Computed values

Within DFT-PBE, an ultrathin sheet of GeTe is found to have an electron affinity of 3.37 eV.
orthorhombic V3NbO8 (space group C222, no. 21) was studied in DFT-PBEsol, where its density of states within about 0.4 eV of the Fermi level equals 0.586 states/eV per atom, its spin polarisation near the Fermi level equals 91.78 % and its largest spin moment on one atom equals 1.014 μB.
Within DFT (r2SCAN), cubic Laves phase Co2Ti is found to have a density of states within about 0.4 eV of the Fermi level of 1.326 states/eV per atom.
A (10-10) film of PtCuSn2 (about 11 Å thick, with Ge for the outermost Sn) was studied in DFT-PBEsol, where its calculated band gap equals 0.00 eV.
rhombohedral ordered Hg0.5Zn0.5Se0.5Te0.5 (space group R3m, no. 160) was studied in revPBE (remark: doubtful: it includes the strain energy of another functional's geometry), where its energy of formation equals -0.32 eV/atom.
a tetragonal WNbO4(100) slab (space group I-4m2, no. 119) (8.0 Å thin film) was studied in DFT-PBE, where its mean distance to the nearest neighbour equals 1.942 Å, its distance between the film's outermost nuclei equals 7.463 Å and its shortest distance between two atoms equals 1.850 Å.
Within Vashishta (force field), a wurtzite InP(11-20) slab (8.3 Å thin film) is found to have a surface energy of 0.52 J/m2. When InP (F-43m) is measured, the surface energy is 0.86 J/m² ((110) face, fracture surface energy).
A neutral vacancy on the Ga sublattice in rhombohedral ordered Ga0.5Al1.5O3 (space group R3, no. 146) (pure-element reservoirs, 40-atom supercell) was studied in LAK (remark: doubtful: it includes the strain energy of another functional's geometry), where its defect formation energy equals 9.37 eV.